compound	case	functional	remark	μ_Ag in the PAW sphere at defect charge state q = -1 [μ_B]	μ_Ag in the PAW sphere at defect charge state q = -2 [μ_B]
rhombohedral barium titanate	Ag atom occupying a Ti lattice site	r²SCAN	the spin is unsure	0.73	0.46